With r2SCAN+rVV10, we obtain for PbTe₂ in #58 (remark: elastically unstable) a 11 component of the elastic stiffness tensor in Voigt notation of 40.1 GPa, a 12 component of the elastic stiffness tensor in Voigt notation of 35.0 GPa, a 13 component of the elastic stiffness tensor in Voigt notation of 21.2 GPa, a 22 component of the elastic stiffness tensor in Voigt notation of 71.4 GPa, a 23 component of the elastic stiffness tensor in Voigt notation of 25.1 GPa and a 33 component of the elastic stiffness tensor in Voigt notation of 33.8 GPa.
With r2SCAN+U, we obtain for CuMn2O5 in Cc a 11 component of the elastic stiffness tensor in Voigt notation of 252 GPa, a 12 component of the elastic stiffness tensor in Voigt notation of 133 GPa, a 13 component of the elastic stiffness tensor in Voigt notation of 154 GPa, a 22 component of the elastic stiffness tensor in Voigt notation of 343 GPa, a 23 component of the elastic stiffness tensor in Voigt notation of 116 GPa and a 33 component of the elastic stiffness tensor in Voigt notation of 317 GPa.
With r2SCAN, we obtain for Nd2MoO4(SeO3)2 in P-1 a 45 component of the elastic stiffness tensor in Voigt notation of 5.0 GPa, a 46 component of the elastic stiffness tensor in Voigt notation of 2.1 GPa and a 56 component of the elastic stiffness tensor in Voigt notation of 5.8 GPa.
With r2SCAN+U, we obtain for Fe₃(SO₄)₄·2H₂O in #14 a 46 component of the elastic stiffness tensor in Voigt notation of 3.0 GPa.
With r2SCAN+U, we obtain for tavorite LiNi(SO₄)F a 45 component of the elastic stiffness tensor in Voigt notation of 7.5 GPa, a 46 component of the elastic stiffness tensor in Voigt notation of 3.0 GPa and a 56 component of the elastic stiffness tensor in Voigt notation of 5.3 GPa.
With r2SCAN, we obtain for Zn₂MnWN₄ in #121 a 11 component of the elastic stiffness tensor in Voigt notation of 209 GPa, a 12 component of the elastic stiffness tensor in Voigt notation of 122 GPa, a 13 component of the elastic stiffness tensor in Voigt notation of 128 GPa, a 33 component of the elastic stiffness tensor in Voigt notation of 207 GPa, a 44 component of the elastic stiffness tensor in Voigt notation of 77.7 GPa and a 66 component of the elastic stiffness tensor in Voigt notation of 79.0 GPa.
Calculations on Tm₅Si₂Sb₂ in #64 with r2SCAN yield a 44 component of the elastic stiffness tensor in Voigt notation of 34.3 GPa, a 55 component of the elastic stiffness tensor in Voigt notation of 51.7 GPa and a 66 component of the elastic stiffness tensor in Voigt notation of 27.6 GPa.
With r2SCAN, we obtain for Y2Co2In3 in C2/m a 44 component of the elastic stiffness tensor in Voigt notation of 53.2 GPa, a 55 component of the elastic stiffness tensor in Voigt notation of 46.1 GPa, a 66 component of the elastic stiffness tensor in Voigt notation of 35.3 GPa, a 15 component of the elastic stiffness tensor in Voigt notation of -2.3 GPa, a 25 component of the elastic stiffness tensor in Voigt notation of 9.7 GPa and a 35 component of the elastic stiffness tensor in Voigt notation of 15.3 GPa.
With r2SCAN, we obtain for Hf₈C₄N in #166 a 11 component of the elastic stiffness tensor in Voigt notation of 368 GPa, a 12 component of the elastic stiffness tensor in Voigt notation of 95.2 GPa, a 13 component of the elastic stiffness tensor in Voigt notation of 91.1 GPa, a 33 component of the elastic stiffness tensor in Voigt notation of 331 GPa, a 44 component of the elastic stiffness tensor in Voigt notation of 87.6 GPa and a 14 component of the elastic stiffness tensor in Voigt notation of 19.5 GPa.
With r2SCAN+rVV10, we obtain for Ag₂CdSiTe₂Se₂ in #5 a 11 component of the elastic stiffness tensor in Voigt notation of 55.3 GPa, a 12 component of the elastic stiffness tensor in Voigt notation of 37.3 GPa, a 13 component of the elastic stiffness tensor in Voigt notation of 34.7 GPa, a 22 component of the elastic stiffness tensor in Voigt notation of 58.4 GPa, a 23 component of the elastic stiffness tensor in Voigt notation of 43.5 GPa and a 33 component of the elastic stiffness tensor in Voigt notation of 68.4 GPa.
Calculations on C7H13N3O3 in P21 with r2SCAN+rVV10 yield a 44 component of the elastic stiffness tensor in Voigt notation of 2.6 GPa, a 55 component of the elastic stiffness tensor in Voigt notation of 13.6 GPa, a 66 component of the elastic stiffness tensor in Voigt notation of 3.0 GPa, a 15 component of the elastic stiffness tensor in Voigt notation of -1.4 GPa, a 25 component of the elastic stiffness tensor in Voigt notation of 1.5 GPa and a 35 component of the elastic stiffness tensor in Voigt notation of -2.6 GPa.
With r2SCAN, we obtain for Ca₂Fe₂Ge₂N in #12 a 46 component of the elastic stiffness tensor in Voigt notation of 10.7 GPa.
With r2SCAN, we obtain for Mg₂Pd₃Si in #166 a 11 component of the elastic stiffness tensor in Voigt notation of 218 GPa, a 12 component of the elastic stiffness tensor in Voigt notation of 82.3 GPa, a 13 component of the elastic stiffness tensor in Voigt notation of 81.6 GPa, a 33 component of the elastic stiffness tensor in Voigt notation of 253 GPa, a 44 component of the elastic stiffness tensor in Voigt notation of 46.5 GPa and a 14 component of the elastic stiffness tensor in Voigt notation of 11.3 GPa.
With r2SCAN, we obtain for Sr₅Mn₂N₆ in #15 a 11 component of the elastic stiffness tensor in Voigt notation of 151 GPa, a 12 component of the elastic stiffness tensor in Voigt notation of 52.2 GPa, a 13 component of the elastic stiffness tensor in Voigt notation of 45.9 GPa, a 22 component of the elastic stiffness tensor in Voigt notation of 113 GPa, a 23 component of the elastic stiffness tensor in Voigt notation of 62.0 GPa and a 33 component of the elastic stiffness tensor in Voigt notation of 150 GPa.
Calculations on Pd₃AuBi₆Sb₂ in #148 with r2SCAN+rVV10 yield a 11 component of the elastic stiffness tensor in Voigt notation of 111 GPa, a 12 component of the elastic stiffness tensor in Voigt notation of 71.9 GPa, a 13 component of the elastic stiffness tensor in Voigt notation of 70.2 GPa, a 33 component of the elastic stiffness tensor in Voigt notation of 116 GPa, a 44 component of the elastic stiffness tensor in Voigt notation of 29.9 GPa and a 14 component of the elastic stiffness tensor in Voigt notation of 7.9 GPa.
With r2SCAN, we obtain for Mg4VN4 in P-1 a 44 component of the elastic stiffness tensor in Voigt notation of 60.9 GPa, a 55 component of the elastic stiffness tensor in Voigt notation of 74.5 GPa, a 66 component of the elastic stiffness tensor in Voigt notation of 76.0 GPa, a 14 component of the elastic stiffness tensor in Voigt notation of 2.1 GPa, a 15 component of the elastic stiffness tensor in Voigt notation of -8.3 GPa and a 16 component of the elastic stiffness tensor in Voigt notation of -12.3 GPa.
With r2SCAN+rVV10, we obtain for Sr2SnS4 in Pnma a 44 component of the elastic stiffness tensor in Voigt notation of 16.2 GPa, a 55 component of the elastic stiffness tensor in Voigt notation of 17.0 GPa and a 66 component of the elastic stiffness tensor in Voigt notation of 12.4 GPa.
With r2SCAN+rVV10, we obtain for SrCaZnBi2 in Cmc21 a 44 component of the elastic stiffness tensor in Voigt notation of 15.2 GPa, a 55 component of the elastic stiffness tensor in Voigt notation of 28.2 GPa and a 66 component of the elastic stiffness tensor in Voigt notation of 38.5 GPa.
Calculations on CaYNi₄In₂ in #25 with r2SCAN yield a 11 component of the elastic stiffness tensor in Voigt notation of 152 GPa, a 12 component of the elastic stiffness tensor in Voigt notation of 66.7 GPa, a 13 component of the elastic stiffness tensor in Voigt notation of 67.0 GPa, a 22 component of the elastic stiffness tensor in Voigt notation of 156 GPa, a 23 component of the elastic stiffness tensor in Voigt notation of 32.0 GPa and a 33 component of the elastic stiffness tensor in Voigt notation of 143 GPa.
With r2SCAN, we obtain for Ba₅Ag in #12 a 46 component of the elastic stiffness tensor in Voigt notation of -2.1 GPa.
Calculations on Mg8CuAu2 in C2/m with r2SCAN yield a 44 component of the elastic stiffness tensor in Voigt notation of 42.8 GPa, a 55 component of the elastic stiffness tensor in Voigt notation of 18.7 GPa, a 66 component of the elastic stiffness tensor in Voigt notation of 30.2 GPa, a 15 component of the elastic stiffness tensor in Voigt notation of -5.1 GPa, a 25 component of the elastic stiffness tensor in Voigt notation of 0.1 GPa and a 35 component of the elastic stiffness tensor in Voigt notation of 5.5 GPa.
With r2SCAN, we obtain for TaNb2B2 in P4/mbm a 11 component of the elastic stiffness tensor in Voigt notation of 528 GPa, a 12 component of the elastic stiffness tensor in Voigt notation of 111 GPa, a 13 component of the elastic stiffness tensor in Voigt notation of 138 GPa, a 33 component of the elastic stiffness tensor in Voigt notation of 464 GPa, a 44 component of the elastic stiffness tensor in Voigt notation of 198 GPa and a 66 component of the elastic stiffness tensor in Voigt notation of 162 GPa.
Calculations on K₂NaTlO₃ in #14 with r2SCAN yield a 44 component of the elastic stiffness tensor in Voigt notation of 22.4 GPa, a 55 component of the elastic stiffness tensor in Voigt notation of 15.8 GPa, a 66 component of the elastic stiffness tensor in Voigt notation of 20.6 GPa, a 15 component of the elastic stiffness tensor in Voigt notation of -6.0 GPa, a 25 component of the elastic stiffness tensor in Voigt notation of -1.6 GPa and a 35 component of the elastic stiffness tensor in Voigt notation of 2.2 GPa.
Calculations on Na₃SmBr₆ in #148 with r2SCAN+rVV10 yield a 15 component of the elastic stiffness tensor in Voigt notation of -0.4 GPa.